Task: estimate the PET-OMAD-S (machine-learned potential) result for BiNbK2O6 (Fm-3m, #225).
Answer: polycrystalline longitudinal sound velocity 6.687 km s⁻¹, v_t (polycrystal) 3.959 km s⁻¹ and θ_D^el 547.0 K

Task: estimate the GGA-PBEsol result for Ag2LiPd3Sc6 (Immm, #71).
Answer: polycrystalline longitudinal sound velocity 4.828 km s⁻¹, v_t (polycrystal) 2.384 km s⁻¹ and θ_D^el 302.8 K